First-principles data

| Formula | Case | Theory | Remark | Isotropic ²⁹Si hyperfine coupling a [MHz] | Axial ²⁹Si hyperfine coupling b (A∥ = a + 2b) [MHz] |
|---|---|---|---|---|---|
| 4H-carborundum | B atom occupying a C lattice site ($\mathrm{B_{C}}$), 4H polytype, charge +1, spin 1, on the quasi-cubic site of C, about Cs symmetry, nucleus: Si with 3 C at 1.86 to 1.89 Å and 1 B at 2.01 Å, 2.01 Å from the atom with the most spin, mean of 2 alike | r2SCAN on HSE06 geometries | the ground state is unsure; the isotropic part lacks core polarization | 1.64 | -7.88 |
| c-elemental silicon | substitutional N next to substitutional C ($\mathrm{N_{Si}}$–$\mathrm{C_{Si}}$), charge 0, spin 1/2, about C3v symmetry, nucleus: Si with 4 Si at 2.35 to 2.36 Å, 4.03 Å from the atom with the most spin, mean of 3 alike | DFT-HSE06 | sensitive to the k-mesh; the isotropic part lacks core polarization | 4.93 | -0.45 |